First-principles data

Within DFT-r2SCAN, Nb₂Ru₇Co (P3m1) is found to have a DOS near E_F (about ±0.2 eV) of 0.864 states/eV per atom, a DOS spin polarization near E_F of -6.02 % and a maximum local spin moment of 1.592 μ_B.